formula & symmetry & system & method & remark & result \\
\hline
NiAl & Pm-3m & in uniaxial strain normal to (110), lateral lattice held & r²SCAN & past the first instability in r2SCAN & frequency of the softest non-translational phonon mode in a small supercell under 12% tensile strain (negative values denote imaginary modes) -0.74 THz; frequency of the softest non-translational phonon mode in a small supercell under 18% tensile strain (negative values denote imaginary modes) -2.58 THz \\
Cu$_3$Sn & Pmmn, orthorhombic & D0a structure, axes b < c < a, in shear on (010) along [001], other stresses relaxed & r²SCAN & - & lowest phonon frequency at 10.5% shear strain (small-supercell wavevectors, translational modes excluded, negative if imaginary) 1.95 THz \\
titania & P4$_2$/mnm, tetragonal & rutile-type structure, in tension along [001], other stresses relaxed & r²SCAN & past the first instability in r2SCAN & frequency of the softest non-translational phonon mode in a small supercell under 1% tensile strain (negative values denote imaginary modes) -0.96 THz; frequency of the softest non-translational phonon mode in a small supercell under 2.5% tensile strain (negative values denote imaginary modes) -3.07 THz; frequency of the softest non-translational phonon mode in a small supercell under 5% tensile strain (negative values denote imaginary modes) -5.05 THz; frequency of the softest non-translational phonon mode in a small supercell under 10% tensile strain (negative values denote imaginary modes) -7.91 THz; frequency of the softest non-translational phonon mode in a small supercell under 17.5% tensile strain (negative values denote imaginary modes) -11.16 THz; frequency of the softest non-translational phonon mode in a small supercell under 27.5% tensile strain (negative values denote imaginary modes) -14.37 THz \\
tungsten carbide & P$\bar{6}$m2, hexagonal & WC-type structure, under a constant hydrostatic pressure of 8 GPa, in tension along [2-1-10], other stresses relaxed, stress and strain counted from the hydrostatic state & r²SCAN & - & frequency of the softest non-translational phonon mode in a small supercell under 20% tensile strain (negative values denote imaginary modes) 3.58 THz \\
boron arsenide & F$\bar{4}$3m, cubic & under a constant hydrostatic pressure of 8 GPa, in shear on (111) along [11-2], other stresses relaxed, stress and strain counted from the hydrostatic state & r²SCAN & - & lowest phonon frequency at 35% shear strain (small-supercell wavevectors, translational modes excluded, negative if imaginary) 3.96 THz \\
RuSi & Pm-3m & in uniaxial strain normal to (100), lateral lattice held & r²SCAN & run without spin, though a magnetic state lies lower at the highest stress; past the first instability in r2SCAN & frequency of the softest non-translational phonon mode in a small supercell under 12% tensile strain (negative values denote imaginary modes) -2.65 THz; frequency of the softest non-translational phonon mode in a small supercell under 21% tensile strain (negative values denote imaginary modes) -5.42 THz; frequency of the softest non-translational phonon mode in a small supercell under 33% tensile strain (negative values denote imaginary modes) -6.26 THz \\
titanium aluminide & P4/mmm, tetragonal & L10 structure, in shear on (001) along [110], other stresses relaxed & r²SCAN & run without spin, though a magnetic state lies lower at the highest stress; past the first instability in r2SCAN & lowest phonon frequency at 21% shear strain (small-supercell wavevectors, translational modes excluded, negative if imaginary) -1.74 THz \\
platinum dialuminide & Fm$\bar{3}$m, cubic & fluorite-type structure, in shear on (111) along [1-10], other stresses relaxed & r²SCAN & past the first instability in r2SCAN & lowest phonon frequency at 10.5% shear strain (small-supercell wavevectors, translational modes excluded, negative if imaginary) -1.16 THz \\